compound	space group	theory	result
SrMgH4	Cmc2_1	r2SCAN meta-GGA	number of electrons in occupied 1s states per H atom 1.7; occupied H 1s band centre relative to the VBM -2.28 eV
Rb2Pb2TeO6	C2/m	r2SCAN shifted to the HSE06 gap	theoretical offset of the absorption onset above the band gap 1.10 eV; direct absorption onset at α = 10 μm⁻¹ 3.92 eV; direct optical absorption coefficient α at λ = 589 nm 0.00 per μm; theoretical maximum power conversion efficiency of a 0.5 μm thick solar cell from direct absorption 0.6 %